Calculated properties

| formula | space group | case | theory | remark | result |
|---|---|---|---|---|---|
| cubic Y2O3 | Ia-3 | Co on Y's site, charge +2, spin 3, on the Y site with 6 O at a mean 2.28 Å, about C1 symmetry | PBEsol on HSE06 geometries | a lower, rearranged state exists | summed spin population Σρ(Co) 3.08 electrons; summed spin population Σρ(O) 2.87 electrons; summed spin population Σρ(Y) 0.05 electrons |
| rutile titanium dioxide | - | Co_Ti defect, charge -2, spin 3/2, about D2h symmetry | DD-PBE0 on HSE06 geometries | - | summed spin population Σρ(Co) 2.66 electrons; summed spin population Σρ(O) 0.24 electrons; summed spin population Σρ(Ti) 0.10 electrons |